Calculated properties

VAg₈O₆ [No. 185] by PBE+U -> energy of formation -0.7 eV/atom
SnInHgAu₂ [No. 187] by PBE+D3(BJ) -> energy of formation -0.1 eV/atom
Ir2TlSi2 [P-3m1] by optB86b-vdW (remark: doubtful: it includes the strain energy of another functional's geometry) -> energy of formation 0.0 eV/atom
V₈N₅ [No. 65] by PET-OMat-S (machine-learned potential) -> energy of formation -1.0 eV/atom
tetragonal InAgSe₂ by MACE-MPA-0 (machine-learned potential) -> energy of formation -0.4 eV/atom; vs measured: formation enthalpy -241.8 kJ/mol
MnTi₂Na₆F₁₈ [No. 164] by PBE+U -> energy of formation -3.3 eV/atom
TaSiGe₂ [No. 156] by WC (remark: doubtful: it includes the strain energy of another functional's geometry) -> energy of formation 0.6 eV/atom
Pb₂CoMnY₂ [No. 115] by MACE-MPA-0 (machine-learned potential) -> energy of formation -0.2 eV/atom
ScLuAl2O6 [I-42m] by MACE-MPA-0+D3(BJ) (machine-learned potential) -> energy of formation -3.4 eV/atom
NbRu₂HfO₈ [No. 10] by LAK (remark: doubtful: it includes the strain energy of another functional's geometry) -> energy of formation -2.4 eV/atom
SbBN₂ [No. 156] by DFT-PBEsol -> energy of formation 0.3 eV/atom
SnGeTe4 [P-3m1] by MS2 (remark: doubtful: it includes the strain energy of another functional's geometry) -> energy of formation 0.0 eV/atom
MoN [P63/mmc] by SevenNet-0 (machine-learned potential) -> energy of formation -0.4 eV/atom; vs measured: MoN (phase not stated): formation enthalpy -17 kcal/mol, or -0.369 eV/atom
PbSi₅C₆ [No. 156] by DFT-r2SCAN -> energy of formation 0.1 eV/atom
Ni₁₃Ho₄B₄ [No. 65] by DFT-PBE -> energy of formation -0.4 eV/atom
GaInCu₂O₄ [No. 164] by DFT (LDA) (remark: doubtful: it includes the strain energy of another functional's geometry) -> energy of formation -1.4 eV/atom
Ga₂AlScN₄ [No. 160] by optB88-vdW (remark: doubtful: it includes the strain energy of another functional's geometry) -> energy of formation -1.1 eV/atom
ZnSnCd₂O₄ [No. 38] by DFT-PBEsol (remark: doubtful: it includes the strain energy of another functional's geometry) -> energy of formation -1.0 eV/atom
Al₂GaP₂As [No. 44] by vdW-DF -> energy of formation -0.6 eV/atom
In₂Cu₉Au [No. 156] by optB88-vdW (remark: doubtful: it includes the strain energy of another functional's geometry) -> energy of formation 0.2 eV/atom
InGaAs2 [Cm] by PBE+D3(BJ) (remark: doubtful: it includes the strain energy of another functional's geometry) -> energy of formation -0.2 eV/atom
Fe₄LuSrO₇ [No. 9] by PBE+U -> energy of formation -2.3 eV/atom
Zn₅Co₅CdCa [No. 156] by MACE-MPA-0 (machine-learned potential) -> energy of formation 0.0 eV/atom
Zr₂SrPbO₆ [No. 121] by MACE-MPA-0 (machine-learned potential) -> energy of formation -3.0 eV/atom
MgH₂ [No. 205] by DFT-PBEsol -> energy of formation -0.2 eV/atom; vs measured: MgH2 (P42/mnm): formation enthalpy -74 kJ/mol (from hydrogen-saturated metal and H2 gas, van't Hoff plot)
TlPI₄ [No. 65] by DFT-PBEsol -> energy of formation -0.3 eV/atom
Rh₂LaAs₂ [No. 129] by MACE-MPA-0 (machine-learned potential) -> energy of formation -1.0 eV/atom
TiNb3Co8 [P-4m2] by PW91 (remark: doubtful: it includes the strain energy of another functional's geometry) -> energy of formation -0.2 eV/atom
ScSb₃Se₂Te₄, 2D sheet by DFT-PBE -> energy of formation -0.5 eV/atom
Al₄SeS₃ [No. 6] by DFT-r2SCAN (remark: doubtful: it includes the strain energy of another functional's geometry) -> energy of formation -0.9 eV/atom
Al₅GaN₃As₃ [No. 156] by DFT-PBEsol -> energy of formation -0.5 eV/atom
VHfN₂ [No. 123], moments aligned ferromagnetically by DFT-PBE (remark: doubtful: it includes the strain energy of another functional's geometry) -> energy of formation -1.2 eV/atom